* orthorhombic InRh₃Mg₂ [Cmmm]: HSE06 hybrid DFT density of states within about 0.2 eV of the Fermi level 0.314 states/eV per atom
* monoclinic NbTi₂C [C2/m]: HSE06 hybrid DFT density of states within about 0.2 eV of the Fermi level 0.630 states/eV per atom, mean Fermi velocity 3.824 10⁵ m/s
* tetragonal RhIr₂Fe [I4̄m2], at 2 GPa: LAK density of states within about 0.2 eV of the Fermi level 0.652 states/eV per atom, mean Fermi velocity 4.064 10⁵ m/s, spin polarisation near the Fermi level 2.04 %, largest spin moment on one atom 3.335 μB
* hexagonal Al₃Ga₂PtSc₃ [P6̄2m]: SCAN density of states within about 0.2 eV of the Fermi level 0.251 states/eV per atom
* Co3Si2 [R-3m]: HSE06 hybrid DFT density of states within about 0.2 eV of the Fermi level 0.144 states/eV per atom, spin polarisation near the Fermi level 69.24 %, largest spin moment on one atom 1.589 μB
* TaCuCo4 [F-43m]: TM density of states within about 0.2 eV of the Fermi level 1.026 states/eV per atom, spin polarisation near the Fermi level -39.86 %, largest spin moment on one atom 0.889 μB
* cubic Ir₄PtNb [F4̄3m]: HSE06 hybrid DFT density of states within about 0.2 eV of the Fermi level 0.811 states/eV per atom
* Sc4N3 [I4/mmm]: r²SCAN+SOC density of states within about 0.2 eV of the Fermi level 0.341 states/eV per atom
* cubic IrMoVTi [F4̄3m]: DFT-LDA density of states within about 0.2 eV of the Fermi level 0.431 states/eV per atom, mean Fermi velocity 3.011 10⁵ m/s
* orthorhombic CoHf₂N [Cmcm], -1.6% uniaxial strain along [010]: HSEsol density of states within about 0.2 eV of the Fermi level 0.333 states/eV per atom, energy relative to the unstrained cell 3.075 meV/atom, uniaxial stress, positive in tension -4.667 GPa
* orthorhombic SnC [Imm2], on the lattice of GeC: rMS-RPBEl density of states within about 0.2 eV of the Fermi level 0.135 states/eV per atom
* MnCoNiMg [F-43m]: LDA+SOC density of states within about 0.2 eV of the Fermi level 0.608 states/eV per atom, largest spin moment on one atom 2.829 μB, largest orbital moment on one atom, in size 0.026 μB